DFT results

[rev-vdW-DF2] clean TiO2 anatase (101), ordered monolayer of the carboxylic acid C5H10O2 (R-COOH → RCOO* + H*, R = butyl, H* on a surface anion), 5.17 molecules per nm², 2 per cell (remark: this kind of calculation missed its lab check; such tilts were far too large; protons moved, so the layer isn't quite the equation's product): mean polar angle of the tail axes w.r.t. the surface normal = 17 °
[rev-vdW-DF2] bare Cu(111), ordered monolayer of the amine C10H6F17N (R-NH2 → RNH2*, R = 1H,1H,2H,2H-perfluorodecyl), 3.64 molecules per nm², 2 per cell (remark: this kind of calculation missed its lab check; such tilts were far too large): mean polar angle of the tail axes w.r.t. the surface normal = 26.5 °
[rev-vdW-DF2] bare (-111)-oriented monoclinic HfO2 surface, ordered monolayer of the amine C12H27N (R-NH2 → RNH2*, R = dodecyl), 4.58 molecules per nm², 2 per cell (remark: this kind of calculation missed its lab check; such tilts were far too large): mean polar angle of the tail axes w.r.t. the surface normal = 41 °